Computed values

HfNiBi (space group F4̄3m, no. 216), +3% biaxial strain parallel to (110) by LDA -> DOS within ~0.2 eV of E_F 0.632 states/eV per atom, average Fermi velocity 4.394 10⁵ m/s
MgCrO₂ (space group P4/mmm, no. 123) by PBEsol (remark: not the ground state) -> elastic stiffness coefficient c12 60.34 GPa, elastic stiffness coefficient c13 104.2 GPa, elastic stiffness coefficient c33 240.3 GPa, elastic stiffness coefficient c44 89.43 GPa, highest spin moment of any atom 3.108 μB, polycrystalline Poisson's ratio ν (Hill average) 0.259